compound  case  theory  remark  lower limit of log10 of the uptake rate on bare SiGe over that on SiO2 (400 °C)  lower limit of log10 of the uptake rate on bare SiGe over that on SiO2 (500 °C)  lower limit of log10 of the uptake rate on bare SiGe over that on SiO2 (600 °C)  upper limit of log10 of the uptake rate on bare SiGe over that on SiO2 (400 °C)  upper limit of log10 of the uptake rate on bare SiGe over that on SiO2 (500 °C)  upper limit of log10 of the uptake rate on bare SiGe over that on SiO2 (600 °C)
bare Si0.5Ge0.5(100), with buckled dimers (p(2×2)) versus amorphous SiO2 with 4.1 OH per nm²  initial uptake of B2H6 with no inhibitor, precursor partial pressure 10 Pa  transition-state theory on optB88-vdW//r2SCAN+rVV10 (no better than guessing on published processes)  r2SCAN+rVV10 missed its lab check on sticking probabilities; first steps on ideal surfaces, not a film's selectivity; one patch of a glass that a learned potential made; the limits are for a further step that takes 1 s or no time; the slab has a lower form; this approach missed its lab check on selectivity; uptake on bare SiGe may be too low  -0.1  -1.7  -2.9  4.8  4.2  3.7